{"compound": "GeIn2S2Te2", "space_group": "Imm2", "method": "r²SCAN", "enthalpy of formation [eV atom⁻¹]": -0.28}
{"compound": "CuAu-ordered In₀.₅Ga₀.₅Sb", "method": "PBE+D4", "remark": "doubtful: it includes the strain energy of another functional's geometry", "enthalpy of formation [eV atom⁻¹]": -0.05}